{"compound": "TaMo7", "space_group": "Immm, no. 71", "method": "r²SCAN", "formation energy [eV/atom]": -0.07}
{"compound": "Ag16ScIn7Al8Se32", "space_group": "I-4", "method": "HSEsol", "formation energy [eV/atom]": -0.68}
{"compound": "Sr2Cu2ThS5", "space_group": "C2/m, no. 12", "method": "HSE06", "formation energy [eV/atom]": -1.72}
{"compound": "Ba2CuScO4", "space_group": "P4/mmm, no. 123", "method": "r²SCAN+U", "formation energy [eV/atom]": -2.87}
{"compound": "CaCd2P2", "space_group": "P-3m1, no. 164", "method": "HSE06", "formation energy [eV/atom]": -0.67}
{"compound": "BiScO4", "space_group": "I41md, no. 109", "method": "r²SCAN", "formation energy [eV/atom]": -2.12}
{"compound": "Ti2MoGe2", "space_group": "P4/mbm, no. 127", "method": "r²SCAN", "formation energy [eV/atom]": -0.59}
{"compound": "CaZr(SO4)3", "space_group": "R3c, no. 161", "method": "HSE06", "formation energy [eV/atom]": -2.11}
{"compound": "CeSbS", "space_group": "P4/nmm, no. 129", "method": "r²SCAN+rVV10", "formation energy [eV/atom]": -1.74}
{"compound": "Y3Mg", "space_group": "P63/mmc, no. 194", "method": "r²SCAN", "formation energy [eV/atom]": 0.00}
{"compound": "potassium zirconate", "space_group": "Pnma, no. 62", "method": "r²SCAN+rVV10", "formation energy [eV/atom]": -2.73}
{"compound": "Mg4VO5", "space_group": "C2/m, no. 12", "method": "r²SCAN+rVV10", "formation energy [eV/atom]": -2.89}
{"compound": "Ga32Al15SbO72", "space_group": "P3, no. 143", "method": "r²SCAN", "formation energy [eV/atom]": -2.41}
{"compound": "CdIn4Sb4Se", "space_group": "R3m, no. 160", "method": "r²SCAN", "formation energy [eV/atom]": -0.33}
{"compound": "Sc3TlB", "space_group": "Pm-3m, no. 221", "method": "PBEsol", "formation energy [eV/atom]": -0.39}
{"compound": "NaBa3VO6", "space_group": "R-3c, no. 167", "method": "r²SCAN", "formation energy [eV/atom]": -2.75}